First-principles data

HSE06 ΔSCF on r2SCAN+rVV10 geometries gives a surface Si atom (bonded to 3 N, and to C of the adsorbate; 1.4 Å below the adsorbate-free surface's top heavy atom) beside reacted CO (turned into CH2NO (with NH2 from the slab, on Si)) on (0001)-oriented β-Si3N4 with surface concentrations of 6.0 × 10¹⁴ NH2/cm² and 6.0 × 10¹⁴ NH/cm² (coverage 0.67 × 10¹⁴ cm⁻²) (remark: its lab check passed, but had no case like this; other products may be lower) an E_B(Si 2p3/2) (adsorbate-free surface E_vac = 0, calibrated to one experimental line) of 104.64 eV and a silicon 2p3/2 core-electron binding energy shift (ΔCEBE) from the same level in the substrate of -0.04 eV.
r2SCAN on r2SCAN+rVV10 geometries gives a C atom (bonded to 3 H and C) of intact adsorbed EtCOOH on uncovered (110) face of molybdenum (coverage 0.89 × 10¹⁴ cm⁻²) a net Bader charge of the carbon atom in the ground state of -0.01 e, a Q_Bader of C (final state, incl. core-hole charge) of -1.13 e and an increase in the adsorbate's Bader electron population with the core hole (an overestimate of the charge transfer) of 0.40.